Simulation summary

With r²SCAN+rVV10, we obtain for a free-standing (010) slab of antipolar orthorhombic (Pbca) Hf0.5Zr0.5O2 with 6 cation layers (indices based on a 10.0 × 5.2 × 5.1 Å unit cell, alternating Hf/Zr layers, 2 substitution(s) of 2 F for one O per 51 Å² on each side) (remark: not checked against measurements) a cation layer 1–2 spacing (numbering from the higher-E_vac side) of 2.590 Å, a cation layer 2–3 spacing (numbering from the higher-E_vac side) of 2.628 Å, a cation layer 3–4 spacing (numbering from the higher-E_vac side) of 2.614 Å, a cation layer 4–5 spacing (numbering from the higher-E_vac side) of 2.627 Å and a cation layer 5–6 spacing (numbering from the higher-E_vac side) of 2.590 Å.
With r²SCAN+rVV10, we obtain for an isolated TiO2(001) slab of 6 cation planes built from the α-PbO2-like Pbcn phase (indexed using lattice parameters 4.5, 5.5 and 4.9 Å, 2×1 simulation cell, 3 H2O per 50 Å² added to each of the two surfaces) (remark: not checked against measurements) an out-of-plane distance between metal-ion layers 1 and 2, numbered from each free surface and averaged over the two of 2.424 Å, an out-of-plane distance between metal-ion layers 2 and 3, numbered from each free surface and averaged over the two of 2.470 Å and an out-of-plane distance between metal-ion layers 3 and 4, numbered from each free surface and averaged over the two of 2.424 Å.